{"formula": "Au2AgAl", "sg": "Imm2", "xc": "r²SCAN", "5d-projected electron count per Au site in the occupied bands": 9.7, "band center ε_5d − E_F of occupied Au states [eV]": -5.09, "4d-projected electron count per Ag site in the occupied bands": 9.8, "band center ε_4d − E_F of occupied Ag states [eV]": -5.20, "3p-projected electron count per Al site in the occupied bands": 2.5, "band center ε_3p − E_F of occupied Al states [eV]": -4.32}
{"formula": "EuAlF6", "sg": "Fm-3m", "xc": "r²SCAN", "ΔH_f [eV per atom]": -3.87}
{"formula": "YFeAl", "sg": "Amm2", "xc": "r²SCAN", "N_4d(E_F) of Y in states/(eV·Y atom)": 0.61, "N_3d(E_F) of Fe in states/(eV·Fe atom)": 0.59, "N_3p(E_F) of Al in states/(eV·Al atom)": 0.27}
{"formula": "MnFe2Zn", "sg": "P4/mmm", "xc": "r²SCAN", "intensity reflection coefficient at 450 nm [%]": 53, "intensity reflection coefficient at 550 nm [%]": 57, "intensity reflection coefficient at 633 nm [%]": 58, "intensity reflection coefficient at 650 nm [%]": 58}
{"formula": "BaPtSn3", "sg": "I4mm", "xc": "r²SCAN", "interband ε_2 averaged over 800–2500 nm": 28}
{"formula": "Ti2V2Ga3", "sg": "Cmmm", "xc": "r²SCAN", "ΔH_f [eV per atom]": -0.33}
{"formula": "cubic Cs3Sb", "sg": "Fm-3m", "xc": "r²SCAN+rVV10", "atomic volume [A^3/atom]": 46.9}
{"formula": "TeSe2", "sg": "P1", "xc": "r²SCAN+rVV10 shifted to the HSE06 gap", "calculated absorption onset energy minus bandgap [eV]": 0.12, "optical absorption edge at 10 μm⁻¹ (direct transitions only) [eV]": 1.39, "α_dir(589 nm) [per μm]": 16, "ideal solar cell efficiency for a 0.5 μm thick absorber with direct absorption only [%]": 28.7}